{"compound": "ZnEt2 adsorbed on bare GaAs(110)", "system": "coverage 0.74 per nm², reacted: split into ZnC2H5 (on As) and C2H5 (on Ga), 1 Zn-C bond opened", "method": "rev-vdW-DF2//r2SCAN+rVV10", "remark": "the same calculation in r2SCAN+rVV10 missed its lab check; other products may be lower", "reactive adsorption energy from the gas (negative if exothermic) [eV]": -1.30}
{"compound": "Al(NMe2)3 adsorbed on Si(100)-(2×1), with one H on each dimer atom", "system": "coverage 0.85 per nm², reacted: AlC6H19N3 (with H from the surface, on Si)", "method": "HSE06-D3//r2SCAN+rVV10", "remark": "not checked against measurements; counts from the monomer, though the vapour can be largely dimers; other products may be lower", "reactive adsorption energy from the gas (negative if exothermic) [eV]": -1.69}
{"compound": "EtSH adsorbed on bare monoclinic HfO2(001)", "system": "coverage 0.95 per nm², reacted: split into C2H5S (on Hf) and H (on O), 1 S-H bond opened", "method": "r2SCAN+rVV10", "remark": "not checked against measurements; the surface is metastable, as it has a lower form; other products may be lower", "reactive adsorption energy from the gas (negative if exothermic) [eV]": -1.99}
{"compound": "adsorbed HCl on clean In0.5Ga0.5As(110)", "system": "coverage 0.69 per nm², reacted: split into Cl (on In) and H (on As), 1 Cl-H bond opened", "method": "HSE06-D3//r2SCAN+rVV10", "remark": "the same calculation in r2SCAN+rVV10 missed its lab check; the alloy is an ordered stand-in; other products may be lower", "reactive adsorption energy from the gas (negative if exothermic) [eV]": -1.16}
{"compound": "adsorbed PCl3 on clean TiN(100)", "system": "coverage 0.86 per nm², reacted: split into PCl2 (on Ti) and Cl (on Ti), 1 P-Cl bond opened", "method": "rev-vdW-DF2", "remark": "the same calculation in r2SCAN+rVV10 missed its lab check", "reactive adsorption energy from the gas (negative if exothermic) [eV]": -2.95}
{"compound": "GeCl4 on clean α-Al2O3(0001)", "system": "coverage 0.73 per nm², reacted: split into GeCl3 (on Al and O) and Cl (on Al), 1 Ge-Cl bond opened", "method": "ωB97M-V//r2SCAN+rVV10", "remark": "not checked against measurements; other products may be lower", "reactive adsorption energy from the gas (negative if exothermic) [eV]": -1.99}
{"compound": "(benzene)(1,3-cyclohexadiene)ruthenium adsorbed on bare Ru(0001)", "system": "coverage 0.99 per nm², reacted: split into RuC12H13 (on Ru) and H (on Ru), 2 Ru-C and 1 C-H bonds opened", "method": "r2SCAN+rVV10", "remark": "this method missed its lab check; other products may be lower", "reactive adsorption energy from the gas (negative if exothermic) [eV]": -3.12}
{"compound": "benzaldehyde adsorbed on amorphous Si3N4 with 4.3 NH2 and 4.3 NH per nm²", "system": "coverage 0.86 per nm², reacted: its O on 1 Si, 1 of its C on 1 N, inserted into a surface bond, and in the surface 1 Si-N bond opened and 1 Si-N bond formed", "method": "RPBE-D3//r2SCAN+rVV10", "remark": "not checked against measurements; one small patch, and a learned potential made the glass; the surface is metastable, as it has a lower form; other products may be lower", "reactive adsorption energy from the gas (negative if exothermic) [eV]": -1.08}
{"compound": "SiCl4/TiO2-terminated tetragonal SrTiO3(001) (clean)", "system": "coverage 0.83 per nm², reacted: split into SiCl2 (on O and Ti) and 2 × Cl (on Ti), 2 Si-Cl bonds opened", "method": "HSE06-D3//r2SCAN+rVV10", "remark": "not checked against measurements; the real surface's reconstruction is left out; other products may be lower", "reactive adsorption energy from the gas (negative if exothermic) [eV]": -3.80}
{"compound": "SiMe3Cl adsorbed on hydroxylated monoclinic ZrO2(-111), with 4.5 bridging OH per nm²", "system": "coverage 0.75 per nm², reacted: split into SiC3H9 (on O) and Cl (on Zr), 1 Si-Cl bond opened", "method": "RPBE-D3//r2SCAN+rVV10", "remark": "not checked against measurements; other products may be lower", "reactive adsorption energy from the gas (negative if exothermic) [eV]": -1.71}
{"compound": "H2O2 adsorbed on bare Ti(0001)", "system": "coverage 0.84 per nm², reacted: split into 2 × OH (on Ti), 1 O-O bond opened", "method": "RPBE", "remark": "the same calculation in r2SCAN+rVV10 missed its lab check; the slab's magnetism is unchecked", "reactive adsorption energy from the gas (negative if exothermic) [eV]": -7.85}
{"compound": "ZrCp(NMe2)3 adsorbed on amorphous SiO2 with 4.1 OH per nm²", "system": "coverage 0.69 per nm², reacted: ZrC11H24N3 (with H from the surface, on O)", "method": "r2SCAN+rVV10", "remark": "this method missed its lab check; one small patch, and a learned potential made the glass; the surface is metastable, as it has a lower form; other products may be lower", "reactive adsorption energy from the gas (negative if exothermic) [eV]": -2.26}